Computed values

AlB2-type NbB2 [P6/mmm], In substituting for Nb, 1 in 8
functional: BLYP
remark: doubtful: it includes the strain energy of another functional's geometry
energy of substitution: 5.57 eV

Al6RuSi2 (10-10) surface [P-62m], 5.8-Å-thick slab
functional: r2SCAN+SOC
electron work function: 4.04 eV

C7Nb4Ta3 [R-3m]
functional: PET-MAD-S 1.6 (machine-learned potential)
single-crystal elastic constant C44: 186.3 GPa
isotropic Poisson ratio (VRH): 0.264

Co6Fe5Mn [Immm], neutral B interstitial, simulation box of 24 atoms
functional: PBEsol
electronic density of states near the Fermi level (within about 0.4 eV): 0.760 states/eV per atom
degree of spin polarisation around EF: -40.12 %
total magnetic moment per cell: 51.07 μB
max. atomic spin moment ms: 2.747 μB

Br6CsMnY (11-20) surface [P312], 10.5-Å-thick slab
functional: HISS
total magnetic moment per atom: 0.56 μB/atom

Ca2Pt3Zn [R-3m], neutral N interstitial, 24-atom cell
functional: r2SCAN
largest displacement of a host atom: 0.404 Å

Cl3FrTl, (110) film, about 8 Å thick, with bromine in place of the outermost chlorine
functional: HSE06
calculated VBM–CBM gap: 2.51 eV

AuInTe2 (1 0 0) surface [P2_1], 6.8-Å-thick slab
functional: r2SCAN
electron affinity: 4.35 eV

CaSn2Bi2 [Cmcm]
functional: SG4
remark: doubtful: it includes the strain energy of another functional's geometry
ΔHf: -0.38 eV/atom

Te6VZr2, neutral vacant Te site (next to 3 Zr) in a sheet, simulation box of 27 atoms
functional: PBEsol
remark: doubtful
total magnetic moment per cell: 5.236 μB

CoHfRhSc (1 1 0) surface [F-43m], 6.7-Å-thick slab
functional: HISS
calculated VBM–CBM gap: 0.00 eV

AlSe [Cm]
functional: r2SCAN+D3(BJ)
arithmetic mean of the Voigt and Reuss shear moduli: 18.67 GPa
VRH Young's modulus: 46.57 GPa
isotropic Poisson ratio (VRH): 0.247

Li2CaGe [Fm-3m], (110) surface, 11.6 Å film
functional: SCAN+rVV10
electronic density of states near the Fermi level (within about 0.2 eV): 0.192 states/eV per atom

As8Cd4Ge3Sn [C2]
functional: MS-PBEl
energy of mixing ΔE_mix (reference states: CdSnAs2 and CdGeAs2, both in space group I-42d): 5.046 meV atom⁻¹

RhTi3Zn2 [P4mm]
functional: BEEF-vdW
electronic density of states near the Fermi level (within about 0.4 eV): 0.840 states/eV per atom

Al2CuSe4 (1 0 1) surface [I-42m], 4.8-Å-thick slab
functional: optB86b-vdW
remark: doubtful: it includes the strain energy of another functional's geometry
γ_surf: 0.60 J m-2

Bi2CaMgRb2 [P-4m2]
functional: sX-LDA
calculated largest spacing between adjacent energy levels near the Fermi level: 0.658 eV
calculated HOMO-LUMO gap: 0.658 eV

Ba3FeN3 [P63/m], Cl substituting for N, 1 in 12
functional: PBEsol
electronic density of states near the Fermi level (within about 0.4 eV): 0.372 states/eV per atom
total magnetic moment per cell: 0.062 μB
max. atomic spin moment ms: 1.925 μB

AuGa4Pd3Sr2 [P-4m2]
functional: HSE06
electronic density of states near the Fermi level (within about 0.4 eV): 0.423 states/eV per atom

PSb3Sr4Zn2 [Cm]
functional: r2SCAN
cell volume per atom: 30.3 Å³/atom

La2PuB6C3 [R-3m]
functional: LDA
remark: not the ground state
total magnetic moment per atom: 0.39 μB/atom

GePdTi [P-6m2], neutral antisite Ti on the Ge sublattice, 36-atom supercell, referenced to the pure elements
functional: PBEsol
E_form: 1.75 eV

Fe5Ga [Cmmm]
functional: HSE12
total magnetic moment per atom: 2.38 μB/atom

CrOsRu4V6 [Immm]
functional: PET-OMat-S (machine-learned potential)
ΔHf: -0.26 eV/atom